Computed values

Within GW (G0W0@r2SCAN), orthorhombic CuCsO2 (space group Immm) (start: r²SCAN) is found to have a calculated bandgap of 3.15 eV.

monoclinic ZrHfSe2S4 (space group Pm) was studied in r2SCAN+D4, where its formation energy equals -1.35 eV atom⁻¹.

orthorhombic ZrRb2O3 (space group Cmcm) was studied in r2SCAN, where its effective hole mass mh* along the direction of largest mass equals 37.19 m₀, its splitting between the top two valence bands at the VBM equals 0.21 eV, its closest approach in energy of the next band to the lowest conduction band in the vicinity of the CBM equals 0.91 eV and its smallest energy separation to the next band among states near the valence band maximum equals 0.04 eV.

Within AMSET without the carriers' screening of phonons (r2SCAN's bands fitted to HSE06's, with spin-orbit coupling), cubic TaAu3Te4 (space group P-43m) (temperature: 300, bands: hse06, carriers: electrons, doping: 19) is found to have an electron mobility at 300 K (AMSET) of 12 cm²/Vs, an electron mobility μe at 300 K along the second-highest-mobility axis (AMSET) of 12 cm²/Vs, a fraction of electron scattering due to polar phonons in the pure crystal at 300 K of 84 %, a polar optical phonon scattering rate of electrons in the pure crystal at 300 K of 48.8 per ps, a μe (n = 10¹⁹ cm⁻³, 300 K, AMSET) of 8 cm²/Vs and an AMSET n-type conductivity at 300 K for n = 10¹⁹ cm⁻³ of 13 S/cm.

Within r2SCAN+rVV10, cubic PbCs2I6 (space group Fm-3m) is found to have a magnetization M of 0.00 μ_B/atom.

PtGaAl (space group F-43m) (wavelength: 633, thickness: 10) was studied in r2SCAN, for the best-conducting or the mean polarisation (remark: above a zero of ε1 at 2.95 eV that is too damped to count), where its energy of the lowest-lying plasmon mode for the most conducting or the mean polarization equals 16.60 eV.

Within r2SCAN+rVV10, LiGaGeSe4 (space group I-4) is found to have an atomic volume of 24.1 A^3/atom.

trigonal Mn5CaAs4 (space group P-3m1) was studied in r2SCAN, where its atomic volume equals 20.1 A^3/atom.

monoclinic Bi2O2BrCl3 (space group Cm) (element: Br) was studied in r2SCAN, where its Br EFG Vzz equals 119.29 10²¹ V/m², its field-gradient asymmetry (Vxx − Vyy)/Vzz at the Br nucleus equals 0.04, its CQ(⁷⁹Br) equals 890.4 MHz and its NQR transition frequency ν(⁷⁹Br) equals 445.3 MHz.

Within G0W0@r2SCAN, Tl2MgSiSe4 (space group Cm) is found to have a calculated Eg,dir − Eg (G0W0, no excitonic effects) of 0.00 eV.

Within r2SCAN+rVV10, rhombohedral ZnCdP2S6 (space group R3) is found to have a formation energy of -0.54 eV atom⁻¹.

tetragonal Sr2H2IBr (space group P4/nmm) was studied in r2SCAN+rVV10, where its pressure derivative of the average refractive index (dn/dP) equals 28.15 10⁻³ per GPa, its stress-optical constant C_max equals 12.72 per TPa, its maximum M2 (longitudinal acoustic mode) equals 52.2 10⁻¹⁵ s³/kg and its maximum Brillouin figure of merit n⁷p²/(ρv) equals 345.2 10⁻⁹ m² s/kg.

rhombohedral InGeTe3 (space group R-3) was studied in r2SCAN, where its calculated Kane energy parameter of the lowest vertical band-to-band transition equals 0.14 eV.

cubic AuAg3S2 (space group I4132) was studied in r2SCAN (remark: without LO-TO splitting), where its ω_max(Γ) equals 306 cm⁻¹.

monoclinic NbCuOCl4 (space group C2) was studied in r2SCAN+D4, where its formation energy equals -1.56 eV atom⁻¹.

Within r2SCAN+rVV10, tetragonal Bi2PbAc (space group P4/mmm) is found to have a theoretical density of 10.92 g/cm³, an energy relative to competing phases of 31 meV per atom, a cohesive energy of the solid of 3.62 eV atom⁻¹ and an electronic density of states at the Fermi level N(EF) of 0.60 per eV per atom.